Simulation summary

## Rh₃Ni₇ (space group C2/m), under biaxial strain of +2% in the (100) plane, other dimensions fixed
DFT-PBEsol results
magnetization M: 0.68 μB per atom

## InGaCrAlO6 (space group R3), spins up-up-down
HISS results
magnetization M: 0.10 μB per atom

## Mo₁₅Co (space group Pm-3m), +0.75% uniaxial deformation along [111]
DFT-PBEsol results
magnetization M: 0.09 μB per atom

## Sr₂CaRuO₆ (space group I4/m), under biaxial strain of -2.4% in the (001) plane, other dimensions fixed
DFT (LDA) results
magnetization M: 0.16 μB per atom

## Cs₂KCrBrCl₅ (space group I4mm)
DFT-r2SCAN results
magnetization M: 0.30 μB per atom

## VTl₂F₄ (space group I4/mmm)
BEEF-vdW results
magnetization M: 0.43 μB per atom

## FeCoGa (space group P6₃/mmc)
WC results
magnetization M: 1.01 μB per atom

## Ni7Pt (space group P4/mmm)
DFT-PBEsol results
magnetization M: 0.59 μB per atom